With rev-vdW-DF2, we obtain for the reaction HCOOH* → HCO* + OH* on Ru(0001) precovered with 1.3 chd per nm² (1.59 nm² cell, chd: 1,3-cyclohexadiene) (remark: this method missed its lab check on clean surfaces' barriers; the search may have missed a lower arrangement of the layer; the clean surface's cell may differ in width) a transition-state destabilization relative to the clean surface, both energies referenced to the gas (positive = less stable) of -0.04 eV.
Calculations on the reaction Ir(C2H4)2(Cp)* + H* → Ir(C2H4)2* + CpH* on Ir(211) precovered with 5.5 H per nm² (1.82 nm² of surface per periodic cell) with rev-vdW-DF2 (remark: this method missed its lab check on clean surfaces' barriers; the clean surface was searched harder than the layer; an earlier saddle may be higher; the clean surface's cell may differ in width; the clean surface's value is doubtful) yield a transition-state destabilization relative to the clean surface, both energies referenced to the gas (positive = less stable) of 0.93 eV.